First-principles data

With r²SCAN with HSE06 band edges, we obtain for an aluminum substitutional on zinc in ordered Mg0.125Zn0.875Se in F-43m, No. 216 (site 24g at 0 0.25 0.25, in the growth that favours it most) a defect formation energy at the valence band maximum (q = +1) of -1.62 eV and a defect formation energy at the valence band maximum (q = 0) of 0.84 eV.